Computed values

A-type Y₂O₃, -3.6% strain applied along the [1-100] axis; TM; electron effective mass: 0.81 electron masses
cubic CsPbCl₃, biaxially strained by -3% in the (001) plane; SCAN; electron effective mass: 0.26 electron masses
Rb₂CdGeSe₄ (#82); SOGGA11; electron effective mass: 0.71 electron masses
SnPtSSe₃ (#8); LMBJ; electron effective mass: 0.57 electron masses
ZnGa₂SSe₃ (#1); TASK; electron effective mass: 0.24 electron masses
MgPb₄SSe₄ (#87), biaxially strained by -1% in the (001) plane; SG4; electron effective mass: 0.19 electron masses
SbAs3S4Te2 (Cm); PBEsol (remark: doubtful); electron effective mass: 0.74 electron masses
ScGaN₂ (#164); PBEsol; electron effective mass: 0.31 electron masses
Sn₂GeSi₅ (#38); TASK (remark: doubtful); electron effective mass: 0.27 electron masses
In₄AlP₄Sb (#44); r2SCAN; electron effective mass: 0.09 electron masses
MgZrTe₂ (#194); HSE06 (remark: doubtful); electron effective mass: 0.14 electron masses
HfZrMo₄O₁₆ (#5), at a pressure of 5 GPa; GLLB-SC (remark: doubtful); electron effective mass: 2.36 electron masses
C₅FeO₅ (#15); HSE06+D3; electron effective mass: 3.14 electron masses
Mg₂Cd₂ZnTe₅ (#8); r2SCAN; electron effective mass: 0.15 electron masses
In₂HfBr₂I₄ (#12), biaxially strained by -1.5% in the (100) plane; PBEsol (remark: doubtful); electron effective mass: 0.85 electron masses
K₂CaTa₂O₇ (#139); r2SCAN+rVV10; electron effective mass: 0.45 electron masses